Relaxed structures from a DFT study of Fe on Zr's site in ZrO2 (P21/c)

They can include metastable forms and reference structures, such as a clean host or a free molecule. Learned potentials proposed many of the starting structures, and made any amorphous part.

A periodic cell (FeO96Zr47, charge -2, net moment 4 μB), relaxed in HSE06:
144
Lattice="-4.2917 -10.4497 -5.2508 4.2917 -10.4497 5.2508 -11.1685 5.2249 5.2802" pbc="T T T"
Zr -3.401 -10.243 -3.751
O -4.958 -9.117 -2.724
O -4.508 -11.782 -2.471
O -4.492 -6.582 -2.5
O -2.615 -14.764 -1.837
O -7.78 -9.551 -1.812
O -2.615 -9.552 -1.836
O -2.628 -4.356 -1.826
Zr -6.066 -10.674 -1.508
Zr -6.046 -5.44 -1.524
Zr -3.821 -13.282 -1.1
Zr -8.967 -8.056 -1.082
Zr -3.812 -8.071 -1.099
O -2.104 -17.376 -0.779
O -7.266 -12.165 -0.772
O -2.113 -12.156 -0.783
O -2.102 -6.952 -0.791
O -12.394 -6.946 -0.776
O -7.252 -6.938 -0.78
O -0.208 -19.609 -0.073
O -5.382 -14.394 -0.121
O -0.232 -14.402 -0.129
O -10.526 -9.183 -0.106
O -5.387 -9.179 -0.107
O -0.221 -9.179 -0.127
O -10.521 -3.96 -0.108
O -5.381 -3.953 -0.111
O -0.226 -3.972 -0.126
O -4.938 -11.718 0.147
O -10.072 -6.496 0.149
O -4.922 -6.494 0.128
O -3.049 -13.959 0.794
O -8.202 -8.728 0.815
O -3.059 -8.74 0.798
O -13.324 -3.542 0.808
O -8.201 -3.504 0.814
O -3.051 -3.52 0.817
Zr -1.32 -18.094 1.091
Zr -6.506 -12.85 1.117
Zr -1.332 -12.837 1.107
Zr -11.655 -7.615 1.12
Zr -6.489 -7.613 1.111
Zr -1.337 -7.622 1.106
Zr -11.654 -2.394 1.117
Zr -6.486 -2.387 1.112
Zr -1.334 -2.356 1.07
Zr -4.233 -15.455 1.535
Zr 0.908 -15.45 1.523
Zr -4.253 -10.23 1.543
Zr -9.4 -5.002 1.546
Zr -4.246 -4.998 1.529
Zr 0.91 -4.99 1.517
Zr -4.244 0.23 1.535
Zr -9.405 -10.227 1.553
Zr 0.948 -10.223 1.558
O -2.527 -16.566 1.843
O -2.551 -11.358 1.847
O -7.683 -6.114 1.842
O -2.537 -6.126 1.839
O -7.691 -0.887 1.844
O -7.69 -11.343 1.853
O -12.825 -6.123 1.868
O -2.546 -0.89 1.861
O -5.798 -14.33 2.514
O -0.656 -14.338 2.493
O -10.959 -9.093 2.526
O -5.816 -9.105 2.517
O -0.718 -9.109 2.493
O -10.958 -3.88 2.524
O -5.81 -3.882 2.514
O -0.651 -3.881 2.504
O -5.812 1.351 2.514
O -5.344 -17.018 2.77
O -10.51 -11.761 2.787
O -5.366 -11.794 2.774
O -0.215 -11.794 2.754
O -10.499 -6.559 2.78
O -5.358 -6.573 2.753
O -0.205 -6.569 2.75
O -10.51 -1.342 2.776
O -5.368 -1.343 2.769
O -8.612 -14.778 3.44
O -3.473 -14.775 3.434
O -8.635 -9.554 3.443
O -3.492 -9.562 3.434
O 1.604 -9.515 3.394
O -8.631 -4.33 3.438
O -3.484 -4.334 3.431
O -8.643 0.912 3.43
Zr -6.922 -15.9 3.74
Zr -1.763 -10.666 3.73
Zr -6.92 -5.452 3.743
Zr -1.765 -5.446 3.729
Zr -6.942 -0.211 3.74
Zr -12.078 -10.673 3.761
Zr -6.934 -10.682 3.758
Zr -12.075 -5.447 3.757
Zr -12.073 -0.224 3.756
Zr 0.489 -8.081 4.14
Zr -9.865 -13.327 4.177
Zr -4.672 -13.283 4.168
Zr 0.535 -13.256 4.173
Zr -9.827 -8.053 4.183
Zr -4.685 -8.061 4.168
Zr -9.827 -2.835 4.178
Zr -4.681 -2.842 4.174
Zr -9.876 2.449 4.166
O -8.126 -12.17 4.483
O -2.967 -12.163 4.475
O 2.19 -12.203 4.493
O -8.108 -6.954 4.461
O -2.965 -6.947 4.46
O -8.119 -1.708 4.471
O -6.236 -9.19 5.148
O -1.095 -9.179 5.137
O -6.247 -3.959 5.135
O -10.937 -11.711 5.406
O -5.789 -11.724 5.4
O -0.64 -11.711 5.391
O -10.949 -6.502 5.403
O -5.786 -6.49 5.365
O -0.653 -6.471 5.392
O -10.94 -1.274 5.405
O -5.789 -1.268 5.402
O -10.853 3.88 5.487
O -9.069 -8.737 6.073
O -3.913 -8.725 6.057
O 1.229 -8.72 6.064
O -9.058 -3.493 6.056
O -3.912 -3.511 6.056
O -9.042 1.696 6.062
Zr -7.354 -7.581 6.404
Zr -2.2 -7.603 6.361
Zr -7.345 -2.387 6.388
Zr -5.115 -10.213 6.805
Zr -5.144 -5.019 6.825
O -8.552 -11.357 7.111
O -8.546 -6.118 7.054
O -3.372 -6.105 7.092
O -8.553 -0.898 7.12
O -6.616 -3.813 7.745
O -6.7 -9.117 7.782
O -6.128 -6.6 7.958
Fe -7.827 -5.417 8.954

A periodic cell (FeO96Zr47, charge +1, net moment 5 μB), relaxed in HSE06:
144
Lattice="-4.2917 -10.4497 -5.2508 4.2917 -10.4497 5.2508 -11.1685 5.2249 5.2802" pbc="T T T"
Zr -3.394 -10.302 -3.773
O -4.938 -9.119 -2.82
O -4.494 -6.563 -2.492
O -4.522 -11.797 -2.426
O -2.623 -9.562 -1.854
O -7.76 -9.543 -1.856
O -2.584 -4.244 -1.86
O -2.601 -14.78 -1.831
Zr -6.063 -10.666 -1.511
Zr -6.074 -5.472 -1.51
Zr -3.803 -13.297 -1.069
Zr -8.967 -8.066 -1.087
Zr -3.799 -8.075 -1.122
O -2.106 -17.403 -0.795
O -2.096 -12.172 -0.773
O -7.256 -12.146 -0.78
O -7.265 -6.942 -0.769
O -2.116 -6.914 -0.781
O -12.43 -6.917 -0.749
O -5.371 -14.422 -0.101
O -0.201 -14.421 -0.118
O -10.524 -9.174 -0.107
O -5.363 -9.18 -0.141
O -0.239 -9.177 -0.127
O -10.545 -3.958 -0.104
O -5.393 -3.961 -0.13
O -0.251 -3.981 -0.113
O -10.079 -6.5 0.142
O -4.933 -6.494 0.142
O -4.928 -11.725 0.166
O -3.038 -3.514 0.739
O -3.035 -13.975 0.809
O -8.183 -8.756 0.791
O -3.032 -8.744 0.781
O -13.419 -3.525 0.786
O -8.202 -3.517 0.801
Zr -1.361 -18.067 1.103
Zr -6.489 -12.834 1.122
Zr -1.338 -12.84 1.106
Zr -11.638 -7.628 1.124
Zr -6.49 -7.613 1.121
Zr -1.343 -7.606 1.103
Zr -11.68 -2.396 1.111
Zr -6.506 -2.386 1.119
Zr -1.29 -2.42 1.18
Zr -4.253 -15.456 1.545
Zr 0.907 -15.457 1.52
Zr -9.392 -10.228 1.546
Zr -4.239 -10.224 1.533
Zr 0.872 -10.21 1.489
Zr -9.406 -5.005 1.544
Zr -4.234 -4.993 1.525
Zr 0.926 -5.014 1.527
Zr -4.246 0.213 1.529
O -2.542 -16.605 1.848
O -2.521 -11.344 1.846
O -7.7 -0.896 1.848
O -2.53 -0.914 1.795
O -7.694 -11.361 1.868
O -12.827 -6.137 1.875
O -7.698 -6.139 1.866
O -2.538 -6.129 1.85
O -5.808 -14.332 2.517
O -0.663 -14.343 2.511
O -10.955 -9.111 2.53
O -5.799 -9.108 2.514
O -0.588 -9.107 2.523
O -10.975 -3.877 2.519
O -5.8 -3.878 2.494
O -0.637 -3.893 2.531
O -5.81 1.343 2.513
O -5.363 -1.333 2.748
O -5.365 -17.016 2.76
O -10.505 -11.78 2.765
O -5.356 -11.79 2.781
O -0.19 -11.797 2.753
O -10.503 -6.568 2.781
O -5.362 -6.56 2.786
O -0.212 -6.569 2.762
O -10.534 -1.326 2.776
O -3.481 -14.784 3.423
O -8.606 -14.747 3.392
O 1.783 -9.573 3.404
O -8.615 -9.528 3.437
O -3.458 -9.533 3.415
O -8.632 -4.313 3.421
O -3.455 -4.297 3.394
O -8.637 0.918 3.432
Zr -6.926 -15.904 3.746
Zr -12.061 -10.678 3.749
Zr -1.774 -10.678 3.738
Zr -1.774 -5.451 3.739
Zr -12.086 -5.448 3.743
Zr -6.928 -5.44 3.745
Zr -6.939 -0.197 3.735
Zr -6.927 -10.683 3.757
Zr -12.076 -0.219 3.764
Zr -9.845 -13.323 4.138
Zr 0.404 -13.323 4.142
Zr -4.672 -2.824 4.142
Zr -4.684 -13.289 4.17
Zr -9.817 -8.054 4.178
Zr -4.677 -8.063 4.169
Zr 0.474 -8.033 4.18
Zr -9.837 -2.83 4.162
Zr -9.866 2.438 4.229
O 2.241 -12.059 4.44
O -8.142 -12.165 4.487
O -2.964 -12.163 4.474
O -8.136 -6.894 4.539
O -2.977 -6.922 4.489
O -8.135 -1.701 4.467
O -11.394 -14.642 4.944
O -1.086 -9.192 5.133
O -6.225 -3.952 5.106
O -6.253 -9.168 5.161
O -10.96 -11.768 5.402
O -5.81 -11.722 5.406
O -0.615 -11.736 5.369
O -10.934 -6.487 5.413
O -5.79 -6.507 5.445
O -0.621 -6.521 5.38
O -10.943 -1.281 5.408
O -5.789 -1.259 5.378
O -10.833 3.739 5.614
O -3.902 -8.752 6.042
O 1.242 -8.746 6.021
O -9.067 -3.522 6.049
O -3.894 -3.521 6.022
O -9.058 -8.708 6.084
O -9.023 1.655 6.051
Zr -7.355 -2.362 6.336
Zr -7.341 -7.617 6.398
Zr -2.21 -7.624 6.369
Zr -5.11 -10.217 6.813
Zr -5.089 -4.981 6.777
O -8.569 -11.344 7.119
O -3.424 -6.156 7.123
O -8.557 -0.918 7.124
O -8.519 -6.045 7.169
O -6.656 -3.829 7.688
O -6.657 -9.047 7.794
O -6.349 -6.425 8.147
Fe -7.813 -5.221 8.685

A periodic cell (FeO96Zr47, net moment 4 μB), relaxed in HSE06:
144
Lattice="-4.2917 -10.4497 -5.2508 4.2917 -10.4497 5.2508 -11.1685 5.2249 5.2802" pbc="T T T"
Zr -3.394 -10.295 -3.77
O -4.939 -9.107 -2.805
O -4.491 -6.56 -2.493
O -4.517 -11.773 -2.441
O -2.619 -9.56 -1.852
O -2.602 -4.323 -1.853
O -2.605 -14.771 -1.838
O -7.76 -9.525 -1.843
Zr -6.068 -10.67 -1.509
Zr -6.041 -5.43 -1.507
Zr -3.813 -13.286 -1.095
Zr -8.956 -8.052 -1.087
Zr -3.801 -8.074 -1.123
O -2.111 -17.399 -0.795
O -2.096 -12.171 -0.784
O -7.266 -12.144 -0.761
O -12.416 -6.932 -0.761
O -7.254 -6.916 -0.77
O -2.104 -6.935 -0.791
O -0.248 -19.874 -0.305
O -5.373 -14.412 -0.112
O -0.201 -14.424 -0.128
O -10.514 -9.174 -0.111
O -5.364 -9.172 -0.134
O -0.236 -9.181 -0.132
O -10.539 -3.959 -0.111
O -0.221 -3.999 -0.125
O -5.356 -3.936 -0.131
O -10.075 -6.496 0.14
O -4.923 -6.484 0.139
O -4.93 -11.722 0.16
O -3.037 -13.969 0.795
O -8.182 -8.743 0.796
O -3.034 -8.744 0.782
O -13.42 -3.525 0.782
O -8.193 -3.522 0.791
O -3.023 -3.506 0.76
Zr -1.361 -18.068 1.106
Zr -6.494 -12.836 1.121
Zr -1.336 -12.843 1.109
Zr -11.637 -7.626 1.118
Zr -6.485 -7.605 1.115
Zr -1.343 -7.603 1.099
Zr -11.682 -2.401 1.098
Zr -6.485 -2.39 1.103
Zr -1.315 -2.356 1.097
Zr -4.24 -15.45 1.537
Zr 0.905 -15.462 1.522
Zr -9.394 -10.224 1.543
Zr -4.241 -10.222 1.534
Zr 0.871 -10.205 1.491
Zr -9.402 -5.001 1.541
Zr -4.236 -4.978 1.513
Zr 0.913 -4.999 1.52
Zr -4.244 0.219 1.534
O -2.529 -16.588 1.845
O -2.525 -11.348 1.847
O -2.536 -6.119 1.837
O -7.692 -0.9 1.843
O -7.693 -11.353 1.865
O -12.814 -6.127 1.867
O -7.697 -6.137 1.869
O -2.547 -0.901 1.859
O -5.803 -14.333 2.511
O -0.64 -14.323 2.496
O -10.954 -9.106 2.525
O -5.799 -9.105 2.513
O -0.6 -9.096 2.514
O -10.971 -3.878 2.513
O -5.803 -3.878 2.493
O -0.64 -3.872 2.507
O -5.808 1.348 2.508
O -5.359 -17.011 2.754
O -10.508 -11.767 2.772
O -5.359 -11.79 2.776
O -0.186 -11.77 2.751
O -10.496 -6.568 2.782
O -5.361 -6.559 2.783
O -0.212 -6.562 2.758
O -10.523 -1.333 2.769
O -5.361 -1.335 2.754
O -8.61 -14.759 3.405
O -3.467 -14.768 3.414
O 1.756 -9.58 3.401
O -8.616 -9.527 3.439
O -3.459 -9.532 3.414
O -8.629 -4.314 3.419
O -3.462 -4.297 3.396
O -8.631 0.914 3.424
Zr -6.928 -15.908 3.74
Zr -12.069 -10.677 3.745
Zr -1.767 -10.68 3.74
Zr -12.083 -5.45 3.741
Zr -6.927 -5.443 3.746
Zr -1.771 -5.435 3.724
Zr -6.937 -0.202 3.733
Zr -6.934 -10.687 3.756
Zr -12.071 -0.228 3.756
Zr -9.874 -13.342 4.133
Zr 0.554 -13.243 4.148
Zr -4.675 -2.827 4.149
Zr -4.68 -13.289 4.165
Zr -9.819 -8.054 4.179
Zr -4.675 -8.062 4.167
Zr 0.474 -8.036 4.172
Zr -9.833 -2.828 4.161
Zr -9.868 2.43 4.219
O 2.271 -12.115 4.447
O -8.144 -12.177 4.471
O -2.972 -12.154 4.472
O -8.137 -6.895 4.541
O -2.974 -6.916 4.479
O -8.13 -1.703 4.465
O -1.087 -9.178 5.125
O -6.23 -3.955 5.106
O -6.25 -9.171 5.157
O -10.965 -11.776 5.401
O -5.81 -11.725 5.398
O -0.628 -11.714 5.377
O -10.937 -6.491 5.412
O -5.793 -6.507 5.447
O -0.619 -6.51 5.375
O -10.941 -1.29 5.407
O -5.791 -1.261 5.387
O -10.787 3.754 5.599
O -3.899 -8.75 6.038
O 1.237 -8.737 6.026
O -9.066 -3.519 6.047
O -3.9 -3.524 6.032
O -9.011 1.654 6.047
O -9.062 -8.708 6.091
Zr -7.344 -7.618 6.407
Zr -2.208 -7.614 6.363
Zr -7.355 -2.369 6.355
Zr -5.103 -10.224 6.806
Zr -5.117 -4.976 6.793
O -8.557 -11.351 7.101
O -3.429 -6.156 7.122
O -8.562 -0.918 7.125
O -8.54 -6.061 7.161
O -6.639 -3.815 7.694
O -6.655 -9.064 7.784
O -6.368 -6.451 8.141
Fe -7.922 -5.38 8.795

A periodic cell (FeO96Zr47, charge -2, net moment 4 μB), relaxed in HSE06:
144
Lattice="-4.2917 -10.4497 -5.2508 4.2917 -10.4497 5.2508 -11.1685 5.2249 5.2802" pbc="T T T"
Zr -3.402 -10.244 -3.752
O -4.959 -9.117 -2.726
O -4.509 -11.782 -2.472
O -4.493 -6.583 -2.501
O -2.616 -14.764 -1.838
O -7.781 -9.552 -1.813
O -2.616 -9.553 -1.837
O -2.629 -4.357 -1.827
Zr -6.066 -10.674 -1.509
Zr -6.047 -5.441 -1.525
Zr -3.822 -13.282 -1.101
Zr -8.968 -8.057 -1.083
Zr -3.812 -8.071 -1.1
O -2.105 -17.376 -0.78
O -7.267 -12.166 -0.773
O -2.114 -12.156 -0.784
O -2.103 -6.953 -0.792
O -12.395 -6.946 -0.777
O -7.253 -6.939 -0.781
O -0.209 -19.609 -0.074
O -5.383 -14.395 -0.122
O -0.233 -14.402 -0.13
O -10.527 -9.184 -0.107
O -5.388 -9.18 -0.108
O -0.222 -9.179 -0.128
O -10.522 -3.96 -0.109
O -5.383 -3.953 -0.112
O -0.227 -3.972 -0.127
O -4.939 -11.718 0.146
O -10.073 -6.496 0.148
O -4.923 -6.494 0.127
O -3.05 -13.96 0.793
O -8.203 -8.729 0.814
O -3.06 -8.74 0.797
O -13.326 -3.542 0.807
O -8.202 -3.504 0.813
O -3.052 -3.521 0.816
Zr -1.321 -18.094 1.09
Zr -6.507 -12.85 1.116
Zr -1.333 -12.837 1.106
Zr -11.656 -7.615 1.119
Zr -6.49 -7.613 1.109
Zr -1.338 -7.622 1.105
Zr -11.655 -2.394 1.116
Zr -6.487 -2.388 1.111
Zr -1.335 -2.357 1.069
Zr -4.234 -15.456 1.534
Zr 0.907 -15.451 1.522
Zr -4.254 -10.231 1.542
Zr -9.401 -5.003 1.545
Zr -4.247 -4.999 1.528
Zr 0.909 -4.99 1.516
Zr -4.245 0.229 1.534
Zr -9.406 -10.228 1.552
Zr 0.947 -10.224 1.558
O -2.528 -16.566 1.842
O -2.552 -11.359 1.846
O -7.684 -6.115 1.841
O -2.538 -6.126 1.838
O -7.692 -0.888 1.842
O -7.691 -11.343 1.852
O -12.827 -6.124 1.867
O -2.547 -0.89 1.86
O -5.799 -14.33 2.513
O -0.657 -14.339 2.492
O -10.96 -9.093 2.525
O -5.817 -9.106 2.516
O -0.719 -9.109 2.492
O -10.959 -3.88 2.523
O -5.811 -3.882 2.513
O -0.652 -3.881 2.503
O -5.813 1.35 2.513
O -0.206 -6.57 2.749
O -5.345 -17.018 2.769
O -10.511 -11.761 2.786
O -5.367 -11.794 2.773
O -0.216 -11.795 2.753
O -10.5 -6.56 2.779
O -5.359 -6.573 2.752
O -10.511 -1.343 2.775
O -5.369 -1.343 2.768
O -8.613 -14.779 3.439
O -3.474 -14.775 3.433
O -8.636 -9.555 3.442
O -3.493 -9.563 3.433
O 1.603 -9.515 3.393
O -8.632 -4.331 3.437
O -3.485 -4.334 3.43
O -8.644 0.912 3.429
Zr -6.923 -15.9 3.739
Zr -1.764 -10.667 3.729
Zr -6.921 -5.452 3.742
Zr -1.766 -5.447 3.728
Zr -6.943 -0.211 3.739
Zr -12.079 -10.673 3.76
Zr -6.935 -10.682 3.757
Zr -12.076 -5.447 3.756
Zr -12.074 -0.224 3.755
Zr 0.488 -8.081 4.139
Zr -9.866 -13.327 4.176
Zr -4.673 -13.283 4.167
Zr 0.534 -13.256 4.172
Zr -9.828 -8.053 4.182
Zr -4.686 -8.061 4.167
Zr -9.828 -2.835 4.177
Zr -4.682 -2.843 4.173
Zr -9.877 2.449 4.165
O -8.127 -12.17 4.482
O -2.968 -12.164 4.473
O 2.189 -12.203 4.492
O -8.109 -6.955 4.461
O -2.966 -6.947 4.459
O -8.12 -1.708 4.47
O -6.237 -9.191 5.147
O -1.096 -9.18 5.136
O -6.248 -3.959 5.134
O -10.938 -11.711 5.405
O -5.79 -11.724 5.399
O -0.641 -11.711 5.39
O -10.95 -6.502 5.402
O -5.787 -6.49 5.364
O -0.654 -6.471 5.391
O -10.941 -1.274 5.404
O -5.79 -1.269 5.401
O -10.854 3.88 5.485
O -9.07 -8.737 6.072
O -3.914 -8.726 6.056
O 1.228 -8.72 6.063
O -9.059 -3.494 6.055
O -3.913 -3.512 6.055
O -9.044 1.695 6.061
Zr -7.355 -7.581 6.403
Zr -2.201 -7.604 6.36
Zr -7.346 -2.387 6.387
Zr -5.116 -10.214 6.804
Zr -5.145 -5.019 6.824
O -8.553 -11.357 7.11
O -8.547 -6.119 7.053
O -3.372 -6.105 7.091
O -8.554 -0.898 7.119
O -6.617 -3.813 7.744
O -6.701 -9.117 7.781
O -6.128 -6.6 7.957
Fe -7.827 -5.417 8.954
